formula, symmetry, method, remark, energy of formation [eV/atom]
LuSbO₄, C2/c, r2SCAN+D3(BJ)-ATM, -, -2.6
Sn₃Ge, Fm3̄m, PET-OMat-S (machine-learned potential), -, 0.2
InGa₂AlP₄, R3m, r2SCAN meta-GGA, -, -0.5
HfZrTi₂Si₂, Cm, HSE06 hybrid DFT, -, -0.7
Ti₃Ru₃Ir₂RhAl₃, Imm2, DFT-LDA, doubtful: it includes the strain energy of another functional's geometry, -1.0
NaCaLaBr₆, P3, GAM, doubtful: it includes the strain energy of another functional's geometry, -1.8
Y2In2SeS5, P1, SevenNet-0 (machine-learned potential), -, -1.2
Rb₂K₂Sr₃CaP₄, Fmm2, r2SCAN meta-GGA, -, -0.9